compound	symmetry	system	method	net spin moment of the cell [μB]	largest spin moment on one atom [μB]
3C-AlN	-	substitutional Au impurity at the Al site (AuAl), on 1 of 16 sublattice sites	DFT (PBEsol)	2	0.428
monoclinic SiO2	C2/m, No. 12	substitutional P impurity at the Si site (PSi) (site 1 of 3), on 1 of 12 sublattice sites	AM05	1	0.428